compound  case  functional  remark  result
a-InGaZnO (In:Ga:Zn = 1:3:6)  O atom (bonded to 1 Ga and 3 Zn at 1.93 to 2.05 Å), quenched, defect-free, sample ID 3  LAK on r²SCAN geometries  such values missed their lab check; a learned potential made the glass  C_Q(¹⁷O) 2.40 MHz
low-density amorphous InGaZnO<sub>4</sub> (5.53 g/cm³)  O atom (bonded to 1 In, 1 Ga and 1 Zn at 1.83 to 2.18 Å), quenched, defect-free, sample ID 3  r²SCAN with semicore states  such values missed their lab check; a learned potential made the glass  C_Q(¹⁷O) 4.47 MHz
a-InGaZnO (In:Ga:Zn = 2:2:1)  O atom (bonded to 3 In and 1 Ga at 1.96 to 2.22 Å), quenched, defect-free, sample ID 7  LAK on r²SCAN geometries  such values missed their lab check; a learned potential made the glass; the sign means little, as η is near 1  C_Q(¹⁷O) 1.86 MHz
a-InGaZnO (In:Ga:Zn = 3:1:2)  O atom (bonded to 1 In, 1 Ga and 1 Zn; 3.44 Å from the defect) at an O vacancy holding one H (charge -1; as H on metal; the missing O was bonded to 2 In and 2 Zn; nearest metals In at 1.3 Å, In at 1.7 Å, In at 2.8 Å, Zn at 3.8 Å and Ga at 3.8 Å)  LAK on r²SCAN geometries  such values missed their lab check; a learned potential made the glass; metals trap two of the electrons, and in HSE06 such forms are almost never as stable as charge +1  C_Q(¹⁷O) 5.53 MHz
amorphous In-Ga-Zn oxide (In:Ga:Zn = 2:3:1)  O atom (bonded to 1 In, 2 Ga and 1 Zn at 1.82 to 2.29 Å), defect-free, quenched sample 2  r2SCAN meta-GGA  such values missed their lab check; a learned potential made the glass  C_Q(¹⁷O) -3.66 MHz; asymmetry parameter η of the electric field gradient tensor 0.76
amorphous InZnO_x (In/Zn = 5/1)  O atom (bonded to 4 In; 3.48 Å from the defect) at an O vacancy (charge 0; the missing O was bonded to 4 In; nearest metals In at 1.8 Å, In at 2.0 Å, In at 2.8 Å, In at 2.8 Å and In at 3.7 Å)  r2SCAN meta-GGA  such values missed their lab check; a learned potential made the glass; the structure isn't a minimum in HSE06; it may ionize in a larger cell; includes a lasting rearrangement of the glass  C_Q(¹⁷O) 2.81 MHz; asymmetry parameter η of the electric field gradient tensor 0.43
a-InGaZnO (In:Ga:Zn = 2:1:1)  O atom (neighbours Ga at 1.80 Å (which has 4 O), Zn at 1.91 Å (4 O), In at 2.19 Å (5 O); 2.47 Å from the defect) at interstitial H (charge -1; as H on metal; nearest metals In at 1.8 Å, Zn at 2.0 Å, In at 2.8 Å, In at 2.9 Å and Ga at 2.9 Å)  LAK on r²SCAN geometries  such values missed their lab check; a learned potential made the glass; usually not the lowest form at this charge  C_Q(¹⁷O) 4.01 MHz; asymmetry parameter η of the electric field gradient tensor 0.33
amorphous In-Ga-Zn oxide (In:Ga:Zn = 1:1:2)  O atom (bonded to 1 In, 1 Ga and 2 Zn at 1.92 to 2.12 Å), defect-free, quenched sample 2  HSE06 on r²SCAN geometries  such values missed their lab check; a learned potential made the glass  C_Q(¹⁷O) -2.19 MHz
amorphous Ga<sub>2</sub>O<sub>3</sub> (a-Ga<sub>2</sub>O<sub>3</sub>)  O atom (bonded to 3 Ga; 3.64 Å from the defect) at an O vacancy (charge +2; the missing O was bonded to 3 Ga; nearest metals Ga at 2.6 Å, Ga at 2.8 Å, Ga at 2.8 Å, Ga at 3.0 Å and Ga at 3.2 Å)  LAK on r²SCAN geometries  such values missed their lab check; a learned potential made the glass  C_Q(¹⁷O) 4.44 MHz
a-InGaZnO (In:Ga:Zn = 5:1:3)  O atom (bonded to 1 In, 1 Ga and 1 Zn; 2.45 Å from the defect) at interstitial H (charge -1; as H on metal; nearest metals In at 2.0 Å, In at 2.1 Å, In at 2.3 Å, Zn at 2.8 Å and Ga at 3.4 Å)  r2SCAN meta-GGA  such values missed their lab check; a learned potential made the glass; usually not the lowest form at this charge  C_Q(¹⁷O) 5.53 MHz; asymmetry parameter η of the electric field gradient tensor 0.71
a-InGaZnO (In:Ga:Zn = 10:1:1)  O atom (bonded to 3 In and 1 Zn; 3.52 Å from the defect) at an O vacancy (charge +2; the missing O was bonded to 4 In; nearest metals In at 2.3 Å, In at 2.4 Å, In at 2.4 Å, In at 2.8 Å and In at 3.4 Å)  LAK on r²SCAN geometries  such values missed their lab check; a learned potential made the glass  C_Q(¹⁷O) 2.60 MHz
amorphous In-Zn oxide (In:Zn = 1:2)  O atom (bonded to 1 In and 2 Zn; 3.59 Å from the defect) at interstitial H (charge -1; as H on metal; nearest metals Zn at 1.6 Å, In at 1.9 Å, Zn at 2.7 Å, Zn at 2.8 Å and Zn at 2.8 Å)  LAK on r²SCAN geometries  such values missed their lab check; a learned potential made the glass; the structure isn't a minimum in HSE06; usually not the lowest form at this charge; the sign means little, as η is near 1  C_Q(¹⁷O) -1.70 MHz
amorphous Ga-Zn oxide (Ga:Zn = 5:1)  O atom (bonded to 3 Ga; 3.08 Å from the defect) at an O vacancy holding one H (charge -1; as H on metal; the missing O was bonded to 2 Ga and 2 Zn; nearest metals Ga at 1.4 Å, Ga at 1.7 Å, Ga at 2.1 Å, Ga at 3.0 Å and Ga at 3.6 Å)  LAK on r²SCAN geometries  such values missed their lab check; a learned potential made the glass; metals trap two of the electrons, and in HSE06 such forms are almost never as stable as charge +1  C_Q(¹⁷O) 5.02 MHz
amorphous InGaO_x (In/Ga = 1/5)  O atom (bonded to 3 Ga; 3.81 Å from the defect) at an O vacancy holding two H (charge +2; as one H on metal and a hydroxyl; the missing O was bonded to 1 In and 3 Ga; nearest metals Ga at 1.9 Å, Ga at 2.2 Å, Ga at 2.3 Å, In at 2.5 Å and Ga at 3.6 Å)  HSE06 on r²SCAN geometries  such values missed their lab check; a learned potential made the glass  C_Q(¹⁷O) 5.50 MHz
amorphous In-Ga oxide (In:Ga = 1:1)  O atom (bonded to 3 Ga; 3.22 Å from the defect) at an O vacancy (charge +2; the missing O was bonded to 2 In and 1 Ga; nearest metals In at 2.1 Å, In at 2.7 Å, Ga at 3.0 Å, Ga at 3.1 Å and Ga at 3.2 Å)  HSE06 on r²SCAN geometries  such values missed their lab check; a learned potential made the glass; includes a lasting rearrangement of the glass  C_Q(¹⁷O) 6.47 MHz
a-InGaZnO (In:Ga:Zn = 4:1:1)  O atom (bonded to 3 In and 1 Zn; to 2 In and 1 Zn without the defect; 3.82 Å from the defect) at an O vacancy holding one H (charge -1; as H on metal; the missing O was bonded to 3 In and 1 Zn; nearest metals Zn at 1.6 Å, In at 2.1 Å, In at 2.2 Å, In at 3.6 Å and In at 3.7 Å)  r2SCAN meta-GGA  such values missed their lab check; a learned potential made the glass; it may ionize in a larger cell; metals trap two of the electrons, and in HSE06 such forms are almost never as stable as charge +1; includes a lasting rearrangement of the glass  C_Q(¹⁷O) -2.09 MHz; asymmetry parameter η of the electric field gradient tensor 0.41
amorphous GaZnO_x (Ga/Zn = 1/2)  O atom (bonded to 1 Ga and 3 Zn at 1.87 to 2.17 Å), quenched, defect-free, sample ID 1  LAK on r²SCAN geometries  such values missed their lab check; a learned potential made the glass  C_Q(¹⁷O) 1.99 MHz
amorphous Ga-Zn oxide (Ga:Zn = 1:1)  O atom (bonded to 2 Ga and 1 Zn; 3.69 Å from the defect) at interstitial H (charge -1; as H on metal; nearest metals Zn at 1.6 Å, Ga at 2.2 Å, Ga at 2.4 Å, Ga at 2.9 Å and Ga at 3.0 Å)  LAK on r²SCAN geometries  such values missed their lab check; a learned potential made the glass; usually not the lowest form at this charge  C_Q(¹⁷O) 4.70 MHz
amorphous InZnO_x (In/Zn = 1/3)  O atom (bonded to 2 In and 2 Zn at 1.93 to 2.31 Å), quenched, defect-free, sample ID 4  LAK on r²SCAN geometries  such values missed their lab check; a learned potential made the glass  C_Q(¹⁷O) 1.96 MHz
a-InGaZnO (In:Ga:Zn = 5:1:6)  O atom (bonded to 2 In and 2 Zn at 2.02 to 2.20 Å), quenched, defect-free, sample ID 4  r²SCAN with semicore states  such values missed their lab check; a learned potential made the glass  C_Q(¹⁷O) -3.40 MHz
a-InGaZnO (In:Ga:Zn = 1:4:1)  O atom (bonded to 2 In, 1 Ga and 1 Zn at 1.82 to 2.34 Å), quenched, defect-free, sample ID 1  HSE06 on r²SCAN geometries  such values missed their lab check; a learned potential made the glass  C_Q(¹⁷O) -3.97 MHz
a-InGaZnO (In:Ga:Zn = 2:1:2)  O atom (bonded to 3 In and 1 Ga; 3.45 Å from the defect) at an O vacancy (charge 0; the missing O was bonded to 1 In, 1 Ga and 2 Zn; nearest metals Zn at 1.5 Å, Ga at 1.7 Å, In at 1.9 Å, Zn at 2.6 Å and Zn at 3.6 Å)  HSE06 on r²SCAN geometries  such values missed their lab check; a learned potential made the glass  C_Q(¹⁷O) 2.42 MHz
a-InGaZnO (In:Ga:Zn = 3:1:1)  O atom (bonded to 2 In and 2 Ga; 3.04 Å from the defect) at interstitial H (charge +1; as a hydroxyl; nearest metals In at 2.6 Å, Zn at 2.7 Å, In at 2.7 Å, Ga at 2.7 Å and In at 2.8 Å)  HSE06 on r²SCAN geometries  such values missed their lab check; a learned potential made the glass  C_Q(¹⁷O) -2.33 MHz
amorphous InGaO_x (In/Ga = 1/2)  O atom (bonded to 2 In and 2 Ga; to 2 In and 1 Ga without the defect; 3.79 Å from the defect) at interstitial H (charge -1; as a hydroxyl; nearest metals Ga at 2.3 Å, Ga at 2.5 Å, In at 2.7 Å, Ga at 2.9 Å and In at 3.1 Å)  HSE06 on r²SCAN geometries  such values missed their lab check; a learned potential made the glass; metals trap two of the electrons, and in HSE06 such forms are almost never as stable as charge +1  C_Q(¹⁷O) 1.79 MHz